Computed values

r2SCAN+SOC run on CdHg3Se2STe (space group Cm) finished: mixing enthalpy with respect to R3m CdHg3Se3Te and R3m CdHg3S3Te = 2.048 meV/atom